{"formula": "CdZnS2", "sg": "Pmc21", "case": "F on S's site, site 2b at 0.5 0.35 0.85", "xc": "r2SCAN with HSE06 band edges", "no. of unpaired e⁻ (charge +1)": 0.00, "no. of unpaired e⁻ (charge 0)": 1, "no. of unpaired e⁻ (charge -1)": 0.00}
{"formula": "Ca2HfO4", "sg": "Pbam", "case": "Nb on Hf's site", "xc": "DD-RSH-CAM", "(+1/0) CTL above the VBM [eV]": 4.44, "(+1/0) CTL below the CBM [eV]": 2.55, "(0/-1) CTL above the VBM [eV]": 5.69, "(0/-1) CTL below the CBM [eV]": 1.31}
{"formula": "wurtzite-kesterite Ag2ZnSiS4", "case": "(010) slab, S-terminated, with AgZnS beneath", "xc": "r2SCAN", "half the trace of the surface stress tensor (tensile positive) [N/m]": 0.4}
{"formula": "monoclinic Cd2Si2AsP3", "sg": "C2, no. 5", "case": "Cd-site vacancy", "xc": "HSE06", "(-1/-2) CTL above the VBM [eV]": 0.54, "(-1/-2) CTL below the CBM [eV]": 1.38}
{"formula": "ZnAl2O4 spinel", "sg": "Fd-3m, no. 227", "case": "Li-on-Zn substitution", "xc": "DD-RSH-CAM", "remark": "further charges may be stable", "full width at half maximum of the emission band at 300 K for electron capture at charge 0 [eV]": 0.90}
{"formula": "monoclinic Bi2(SeO3)3", "sg": "P21/c, no. 14", "case": "neutral Bi-site vacancy, 4e site (0.15, 0.14, 0.34), under Bi-rich conditions", "xc": "r2SCAN", "defect formation enthalpy ΔHf [eV]": 6.7}
{"formula": "arsenopyrite FeAsS", "case": "H interstitial", "xc": "r2SCAN with HSE06 band edges", "(+1/0) CTL above the VBM [eV]": 1.10, "(+1/0) CTL below the CBM [eV]": 0.18}
{"formula": "In4Se3", "sg": "Pnnm", "case": "Cl on Se's site, site 4g at 0.34 0.42 0", "xc": "HSE06", "(+1/0) CTL above the VBM [eV]": 0.60, "(+1/0) CTL below the CBM [eV]": 0.00}
{"formula": "half-Heusler TiPtSn", "case": "(100) slab, terminated by a half layer of Pt, with TiSn beneath", "xc": "r2SCAN", "half the trace of the surface stress tensor (tensile positive) [N/m]": 1.7}
{"formula": "cubic Pr3InO", "sg": "Pm-3m, no. 221", "case": "(110) slab, terminated by a half layer of Pr, with PrInO beneath", "xc": "r2SCAN", "work function φ [eV]": 2.8}
{"formula": "monoclinic Tb2ErTm3", "sg": "C2/c, no. 15", "xc": "r2SCAN", "distance between nearest terbium atoms [angstrom]": 3.51, "distance between the nearest terbium and thulium atoms [angstrom]": 3.51, "distance between nearest thulium atoms [angstrom]": 3.52, "distance between the nearest erbium and thulium atoms [angstrom]": 3.53}
{"formula": "SnxIr1−xO2 (x = 0.25)", "sg": "P42/mnm, no. 136", "case": "random substitutional alloy", "xc": "r2SCAN", "remark": "Its Ir was calculated without spin, though such an ion may have a moment. In our three tests the state with spin was the lower, so these values may be a wrong state's", "ΔEf [eV atom⁻¹]": -1.1}
{"formula": "orthorhombic SrSc2S4", "sg": "Pnma, no. 62", "case": "Mg-on-Sc substitution, Wyckoff position 4c at (0.06, 0.25, 0.39), growth conditions giving the defect its lowest formation energy", "xc": "r2SCAN with HSE06 band edges", "remark": "further charges may be stable", "formation energy (EF = Eg/2) [eV]": 0.11}
{"formula": "Sr3TeS2", "sg": "Immm", "case": "S vacancy", "xc": "DD-RSH-CAM", "remark": "further charges may be stable", "(+2/+1) CTL above the VBM [eV]": 1.52, "(+2/+1) CTL below the CBM [eV]": 1.75, "(+1/0) CTL above the VBM [eV]": 2.61, "(+1/0) CTL below the CBM [eV]": 0.66}
{"formula": "Cu3VTe3S", "sg": "R3m", "case": "Cu vacancy", "xc": "r2SCAN with HSE06 band edges", "(0/-1) CTL above the VBM [eV]": 0.06, "(0/-1) CTL below the CBM [eV]": 0.99}
{"formula": "CePO4", "sg": "P21/c", "case": "(001) surface, ending in O over 2 O", "xc": "r2SCAN+U", "surface energy [J/m2]": 0.7}
{"formula": "trigonal U2N2Se", "sg": "P-3m1, no. 164", "xc": "r2SCAN", "theoretical energy gap [eV]": 0.0}
{"formula": "orthorhombic CsZn2HP2O8", "sg": "Cmce, no. 64", "case": "(111) slab, terminated by a half layer of Cs, with 2 O beneath", "xc": "r2SCAN", "average surface energy [J/m2]": 0.48, "energy of the lowest unoccupied surface state below the CBM [eV]": 0.11, "azimuthally averaged mean surface stress (tensile > 0) [N/m]": 0.0}
{"formula": "orthorhombic BaAu2GeS4", "sg": "C2221, no. 20", "case": "(010) slab, Ba-terminated, with 2 S beneath", "xc": "r2SCAN", "half the trace of the surface stress tensor (tensile positive) [N/m]": -0.1}
{"formula": "CdZn7Se8", "sg": "F-43m", "case": "Cd vacancy", "xc": "r2SCAN with HSE06 band edges", "remark": "further charges may be stable", "(-1/-2) CTL above the VBM [eV]": 0.98, "(-1/-2) CTL below the CBM [eV]": 1.24}
{"formula": "orthorhombic MgB4", "sg": "Pnma, no. 62", "case": "(100) slab, MgB-terminated, with 2 B beneath", "xc": "r2SCAN", "shift of the outer B atoms toward the vacuum, relative to the slab midplane [angstrom]": -0.43, "shift of the outer Mg atoms toward the vacuum, relative to the slab midplane [angstrom]": -0.51}
{"formula": "orthorhombic (H3O)CdCl3", "sg": "Pnma, no. 62", "case": "(101) slab, Cl-terminated, with 2 Cl beneath", "xc": "r2SCAN+rVV10", "half the trace of the surface stress tensor (tensile positive) [N/m]": 0.4}
{"formula": "Si", "case": "Ni–Ga complex (Ni_{i}–Ga_{Si})", "xc": "r2SCAN", "(0/-1) CTL above the VBM [eV]": 0.34}
{"formula": "monoclinic Sr3B6O11F2", "sg": "P21, no. 4", "case": "O-on-F antisite, Wyckoff position 2a at (0.34, 0.44, 0.9), chemical potentials most favourable to the defect", "xc": "r2SCAN with HSE06 band edges", "remark": "further charges may be stable", "defect formation energy of the 0 charge state for EF at the valence band edge [eV]": 1.78}